Computed values

Formula	Symmetry	Case	Theory	Remark	Result
CaAu4Cd2	I4/mmm	-	PBEsol	-	density of electronic states g(E) within roughly 0.4 eV on either side of the Fermi level 0.312 states/eV per atom
BeTlSbCl6	P3	-	LDA	-	harmonic average of the effective mass of holes over crystal directions 4.711 m₀
In8As7Sb	I-42m	Cd substituting for In (next to 3 As and 1 Sb), 1 in 16	HSE06	-	calculated gap between the highest occupied and lowest unoccupied levels 0.000 eV
ordered Ga0.2Al0.8P0.4Sb0.6	Cm	-	r2SCAN	-	atomic volume 25.4 A^3/atom
ordered Cd0.2Zn0.8O	I-4	P_O (next to 1 Cd and 3 Zn), 1/15 substitution	optPBE-vdW	doubtful: it includes the strain energy of another functional's geometry	substitution energy 4.48 eV
Rh2NiAl(110) surface	Fm-3m	film 8.3 angstroms in thickness	PBEsol	-	density of electronic states g(E) within roughly 0.2 eV on either side of the Fermi level 1.243 states/eV per atom; spin polarization near the Fermi level -17.80 %; highest spin moment of any atom 0.777 Bohr magnetons
Au3Cu2	I4/mmm	-	EAM (force field)	-	frequency of the lowest Γ-point optical mode (negative values denote imaginary frequencies) 58.42 cm^-1
CoNi3Cu2	-	slab model of the (0001) surface, roughly 12 Å in thickness, outermost Ni sites occupied by Ru	PBEsol	doubtful	density of electronic states g(E) within roughly 0.2 eV on either side of the Fermi level 1.146 states/eV per atom
Mg6TiO8	Fm-3m	-	rSCAN	-	formation energy from the elements -3.11 eV/atom
Zr6GaAl	P-6m2	neutral Ga-on-Zr antisite (site 1 of 2), 48-atom cell, from the pure elements	PET-MAD-S 1.6 (machine-learned potential)	-	formation energy -0.36 eV
ordered Sn0.375Ge0.625Se0.125Te0.875	P1	-	HSE06	-	calculated largest energy gap near the Fermi level 0.496 eV; calculated gap between the highest occupied and lowest unoccupied levels 0.496 eV
Mg4LaIr2(100) surface	P4_2/mnm	film 8.4 angstroms in thickness	BEEF-vdW	-	vacuum work function 3.87 eV
ordered Ba0.25Sr0.25Ca0.5Te2	P422	-	SCAN0	doubtful: it includes the strain energy of another functional's geometry	mixing energy relative to BaCaTe4 and SrCaTe4 in the P4/nbm structure 2.923 meV atom⁻¹
ordered PbS0.5Se0.5	Cm	V_S^0 (site 2 of 3), 36 atoms per supercell, pure elements as reference	LDA	doubtful: it includes the strain energy of another functional's geometry	formation energy 2.49 eV
CsAgRuBr3Cl3	P1	-	r2SCAN	doubtful: the gap is so narrow that the bands may be crossed or inverted	calculated band gap 0.14 eV
MgHfPtZn	F-43m	-	PBEsol	-	density of electronic states g(E) within roughly 0.4 eV on either side of the Fermi level 0.412 states/eV per atom
V6Au	-	slab model of the (10-10) surface, thickness ≈ 10 Å, indexed as {541} in the underlying cubic cell	HSE06	-	vacuum work function 4.28 eV
Rb2Po3	Cc	V_Po^0 (site 1 of 3), 30-atom supercell, Rb-rich conditions	PET-MAD-S 1.6+D3(BJ) (machine-learned potential)	-	formation energy -0.53 eV
AuInBi(11-20) surface	P6_3mc	film 9.0 angstroms in thickness	r2SCAN	-	γ_surf 0.33 J/m²
CaCoGa4	Pmma	(001) surface, 6.8 Å film	SG4	doubtful: it includes the strain energy of another functional's geometry	γ_surf 1.09 J/m²
ordered Cd0.4Hg0.6S0.4Te0.6(11-20) surface	R3m	film 8.8 angstroms in thickness	HSE06	-	calculated smallest valence-to-conduction band gap at the same k-point 1.652 eV
Ni5Cu	P-6m2	-	GAM	-	calculated band gap 0.00 eV
Ge6SSe2Te3	P1	Se_Ge^0 (next to 1 S, 4 Se and 1 Te), 24 atoms per supercell, pure elements as reference	SCAN+rVV10	doubtful: it includes the strain energy of another functional's geometry	formation energy 1.33 eV
Ba2FeCu3Ga10	Cm	-	PBEsol	-	mean bond length at the Fe site for 7-fold coordination 2.427 Å; mean bond length at the Cu site for 7-fold coordination 2.517 Å